First-principles data

Formula  Space group  System  Theory  Result
Sc2SbSe  #166  -  GGA-PBEsol  ρ 5.50 g/cm³; energy above the convex hull of competing phases 28 meV atom⁻¹; density of states at the Fermi energy 0.49 per eV per atom
PbZn31Te32  #115  (001) surface  r²SCAN+rVV10  surface energy γ 0.53 J m⁻²
Ni9As8  #225  -  r²SCAN+rVV10  shear modulus G 51 GPa; Young modulus 134 GPa
BeAl2GeN4  I-4  -  r²SCAN  average volume per atom 9.9 A^3/atom
Mn2GaCrS4  P-3m1  -  r²SCAN  largest local moment 4.02 μ_B; net magnetization 0.00 T; energy gain of the FM state over the most stable alternative spin configuration -91 meV per magnetic atom
Sr4Zn3Si20  Pm-3n  -  r²SCAN  average vacancy-set energy 1.64 eV
Cu6Mg3As4S12  #146  nickel replacing copper  the study of a defect (r²SCAN, against HSE06's band edges)  defect formation enthalpy at mid-gap E_F under the growth conditions most favourable to the defect 0.56 eV
Mg18Ni8ZnGaSb8Te12  #6  (001) surface  RPBE  H adsorption energy (RPBE) -0.18 eV
BiIn2O3ClF2  Pbcm  -  r²SCAN+rVV10  shear modulus G 39 GPa; Young modulus 100 GPa
Rb12K12AgO6Cl11  #5  (20-1) surface  r²SCAN+rVV10  surface energy γ 0.26 J m⁻²
C32H34BO4N  #1  -  r²SCAN+D4  average volume per atom 9.0 A^3/atom
K2PdAs2  Cmcm  -  r²SCAN+rVV10  ρ 4.06 g/cm³; energy above the convex hull of competing phases -69 meV atom⁻¹; cohesive energy (E_coh) 3.10 eV/atom